{"formula": "CrMnTe3Zn", "sg": "I4mm, No. 107", "xc": "r2SCAN+rVV10", "volume [Å³ per atom]": 24}
{"formula": "Mo2O7Sn", "sg": "Cmmm, No. 65", "xc": "r2SCAN+rVV10", "density [g/cm³]": 5.28, "energy above competing phases [meV/atom]": 215, "cohesive energy [eV/atom]": 5.40, "states at Fermi level [per eV per atom]": 0.28}
{"formula": "FeVO3", "sg": "R-3", "case": "start: HSE06", "xc": "DFT (HSE06)", "band gap of the HSE06 run from which G0W0 starts [eV]": 1.65}
{"formula": "AlBNiO4", "sg": "Pnma, No. 62", "xc": "r2SCAN+U", "density [g/cm³]": 4.43, "energy above competing phases [meV/atom]": -3}
{"formula": "As2BaHg2O8", "sg": "C2/m, No. 12", "xc": "AFQMC on cohesion (against r2SCAN)", "correction by AFQMC to the cohesive energy [eV per atom]": 0.01}
{"formula": "Mn5As4", "sg": "Cmc21", "xc": "DFT-r2SCAN", "calculated band gap [eV]": 0.0}
{"formula": "Sr2RuIO6", "sg": "R-3", "xc": "DFT-r2SCAN", "remark": "the magnetic order is undecided", "largest atomic moment [μB]": 1.43, "magnetisation [T]": 0.07, "lead of parallel spins over the best other order [meV per magnetic atom]": -96}
{"formula": "Na4Ni5O10", "sg": "P-1, No. 2", "case": "(2-21) face", "xc": "DFT-r2SCAN", "ionization energy [eV]": 4.5}
{"formula": "Sr2CrTcO6", "sg": "R-3", "xc": "r2SCAN+U", "largest atomic moment [μB]": 2.27, "magnetisation [T]": 0.10, "size of the spin polarisation at Fermi level [%]": 100, "lead of parallel spins over the best other order [meV per magnetic atom]": -216}
{"formula": "LuMn4Si2", "sg": "P42/mnm, No. 136", "xc": "DFT-r2SCAN", "density [g/cm³]": 6.95, "energy above competing phases [meV/atom]": -9, "cohesive energy [eV/atom]": 4.25, "states at Fermi level [per eV per atom]": 0.49}
{"formula": "Co2N", "sg": "Cmmm, No. 65", "xc": "DFT-PBEsol", "largest atomic moment [μB]": 0.77, "magnetisation [T]": 0.50, "size of the spin polarisation at Fermi level [%]": 28, "lead of parallel spins over the best other order [meV per magnetic atom]": 7}
{"formula": "CuLiMgS4Si", "sg": "I-4, No. 82", "xc": "DFT-r2SCAN", "bulk modulus [GPa]": 60}
{"formula": "cubic CoSe2", "sg": "Pa-3", "xc": "r2SCAN+rVV10", "formation energy [eV per atom]": -0.4, "measured": "formation enthalpy -105.5 kJ/mol, or -0.3645 eV/atom (298.15 K, selected mean of calorimetric and electrochemical cell values)"}
{"formula": "PtSb2S4", "sg": "P21/m", "xc": "r2SCAN+rVV10", "volume [Å³ per atom]": 24}
{"formula": "ZrTi2N4", "sg": "C2/c", "xc": "DFT-r2SCAN", "volume [Å³ per atom]": 12}
{"formula": "As2Ge3Se3", "sg": "R-3m, No. 166", "xc": "r2SCAN+rVV10", "magnetic moment [μB per atom]": 0.0}